Compound  Case  Method  Remark  Electronic reaction energy [eV]  Reaction free energy with each gas at 1 bar (200 °C) [eV]  Reaction free energy with each gas at 1 bar (300 °C) [eV]  Reaction free energy with each gas at 1 bar (400 °C) [eV]
reaction Rh(acac)(cod)(g) + 11 O2(g) → Rh(s) + 11 CO2(g) + 2 CO(g) + 19/2 H2(g)  acac: acetylacetonate, cod: 1,5-cyclooctadiene  rev-vdW-DF2  this method missed its lab check, putting depositions too far uphill  -39.58  -47.58  -48.90  -50.25
reaction Mo(N(CH3)2)4(g) → Mo(s) + 4 HCN(g) + 4 H2(g) + 4 CH3(g)  -  RPBE//rev-vdW-DF2  this method missed its lab check, putting depositions too far uphill  11.36  1.90  0.27  -1.35